DFT results

Crystal & Space group & Case & Theory & Remark & Result \\
\hline
Ru$_{6}$Ag$_{6}$CuNi$_{3}$ & Fmm2, #42 & - & SevenNet-l3i5 (machine-learned potential) & - & lowest zone-centre optic mode frequency (negative when imaginary) 62.34 cm^-1 \\
Eu$_{2}$O$_{2}$Te & P$\bar{3}$m1, #164 & - & MACE-MPA-0 (machine-learned potential) & - & lowest zone-centre optic mode frequency (negative when imaginary) 60.28 cm^-1 \\
MgLaYO$_{4}$ & Aem2, #39 & - & MACE-MPA-0 (machine-learned potential) & - & lowest zone-centre optic mode frequency (negative when imaginary) -137.4 cm^-1 \\
Fe$_{5}$Sn & P4/mmm, #123 & - & PET-OMat-S (machine-learned potential) & - & lowest zone-centre optic mode frequency (negative when imaginary) 108.8 cm^-1 \\
Y$_{2}$TiAu$_{6}$ & P6/mmm, #191 & - & MACE-MPA-0 (machine-learned potential) & - & lowest zone-centre optic mode frequency (negative when imaginary) 15.01 cm^-1 \\
LiZrRhSn & F$\bar{4}$3m, #216 & - & r2SCAN & - & lowest zone-centre optic mode frequency (negative when imaginary) 167.7 cm^-1 \\
ordered W$_{0.5}$Mo$_{0.5}$S$_{1.5}$Se$_{0.5}$ & - & nanosheet, +2% in-plane uniaxial strain perpendicular to the shortest lattice vector, other dimensions fixed & PET-OMat-S (machine-learned potential) & - & lowest zone-centre optic mode frequency (negative when imaginary) 119.7 cm^-1 \\
Pd6NiAl2 & Fmmm & - & SevenNet-0 (machine-learned potential) & doubtful: it relaxed to a cell whose proportions differ from the given one's by over 8% & lowest zone-centre optic mode frequency (negative when imaginary) 32.40 cm^-1 \\
Ti2W2Co2NiPt & Cmmm & - & SevenNet-0 (machine-learned potential) & - & lowest zone-centre optic mode frequency (negative when imaginary) 59.47 cm^-1 \\
NbAlN & P4/nmm, #129 & - & HSE06 & - & lowest zone-centre optic mode frequency (negative when imaginary) 148.0 cm^-1 \\
C$_{16}$H$_{22}$O$_{8}$ & P$\bar{1}$, #2 & at 2 GPa & PET-OMat-S+D3(BJ) (machine-learned potential) & - & lowest zone-centre optic mode frequency (negative when imaginary) 76.63 cm^-1 \\
Co5Cu & P2/m & - & PET-OMat-S (machine-learned potential) & - & lowest zone-centre optic mode frequency (negative when imaginary) 105.9 cm^-1 \\
MgMn$_{4}$Ga$_{3}$ & R$\bar{3}$m, #166 & - & PET-OMat-S (machine-learned potential) & - & lowest zone-centre optic mode frequency (negative when imaginary) 76.36 cm^-1 \\
Ti$_{5}$In$_{4}$Si & P4/mmm, #123 & - & MACE-MPA-0 (machine-learned potential) & - & lowest zone-centre optic mode frequency (negative when imaginary) 48.83 cm^-1 \\
Li3NbO4 & I-42m & - & PBEsol & - & lowest zone-centre optic mode frequency (negative when imaginary) 245.5 cm^-1; mean high-frequency relative permittivity 3.230; static refractive index n(0) averaged over directions 1.797; birefringence (n$_{e}$ − n$_{o}$) -0.013 \\
BaAg2AlSe4 & I222 & - & PET-OMat-S (machine-learned potential) & - & lowest zone-centre optic mode frequency (negative when imaginary) 28.12 cm^-1 \\
HfNi$_{4}$Li & F$\bar{4}$3m, #216 & - & SevenNet-l3i5 (machine-learned potential) & - & lowest zone-centre optic mode frequency (negative when imaginary) 105.3 cm^-1 \\
Ca$_{2}$CrNbO$_{6}$ & C2/m, #12 & - & MACE-MPA-0+D3(BJ) (machine-learned potential) & - & lowest zone-centre optic mode frequency (negative when imaginary) 81.39 cm^-1 \\
C$_{26}$H$_{10}$N$_{4}$ & P$\bar{1}$, #2 & at 4 GPa & r²SCAN+D3(BJ) & - & lowest zone-centre optic mode frequency (negative when imaginary) 58.20 cm^-1 \\
Zn$_{7}$Al & Fm$\bar{3}$m, #225 & - & PET-OMAD-S (machine-learned potential) & - & lowest zone-centre optic mode frequency (negative when imaginary) 75.90 cm^-1 \\
ordered LiBr$_{0.5}$I$_{0.5}$ & P4/mmm, #123 & - & LDA & - & lowest zone-centre optic mode frequency (negative when imaginary) -32.91 cm^-1; mean high-frequency relative permittivity 4.079; static refractive index n(0) averaged over directions 2.020; birefringence (n$_{e}$ − n$_{o}$) -0.017 \\
Rb$_{2}$Sb$_{2}$OSe$_{3}$ & P1, #1 & - & PBEsol & - & lowest zone-centre optic mode frequency (negative when imaginary) 33.18 cm^-1; mean high-frequency relative permittivity 5.273; static refractive index n(0) averaged over directions 2.296 \\
Pb2I3Br & P-3m1 & - & PET-MAD-S 1.6 (machine-learned potential) & - & lowest zone-centre optic mode frequency (negative when imaginary) -42.34 cm^-1 \\
SrMnZnAs & P4/nmm, #129 & - & MACE-MPA-0 (machine-learned potential) & - & lowest zone-centre optic mode frequency (negative when imaginary) 33.92 cm^-1 \\